First-principles data

Compound; Space group; System; Method; Remark; Electron effective mass m* [m0]
orthorhombic CaNa2Se2; Ibam; -; LDA; -; 0.26
Sn2S3Se; Pmc21; +2.4% uniaxial strain along [010], other dimensions held; LDA; -; 0.31
ferroelectric LiNbO3; R3c; at 6 GPa; GGA-PBE; doubtful; 1.08
tetragonal MgKCsSe2; P-4m2; pressure: 1.5 GPa; GGA-PBEsol; -; 0.33
monoclinic Pb4SSeTe2; C2/m; -; GGA-PBE; doubtful; 0.13
hexagonal AlLuSc2O6; P-6m2; pressure: 16 GPa; GGA-PBE; -; 0.54
orthorhombic VTa3O10; Amm2; -; GGA-PBEsol; doubtful; 1.29
monoclinic Al3GaIn4N8; Cm; +0.5% isotropic strain within the (001) plane; GGA-PBE; -; 0.12